DFT results

Calculations on Si DB with N_2O backbonding near the Si$_4$O$_5$N$_2$/Si(001) interface (1.9 Å into the amorphous Si4O5N2 from interface 1, total charge 0, reaction: Si• + H2 → Si-H + H) with r2SCAN + harmonic transition-state theory (remark: one path at one site in one model; only H's modes are counted; no tunnelling; not checked against measurements) yield a KIE (k$_H$/k$_D$) of the forward reaction at 125 °C of 4.4, a KIE (k$_H$/k$_D$) of the forward reaction at 400 °C of 2.8, a kinetic isotope effect on the reverse rate constant, k$_H$/k$_D$, at 125 °C of 2.0 and a kinetic isotope effect on the reverse rate constant, k$_H$/k$_D$, at 400 °C of 1.7.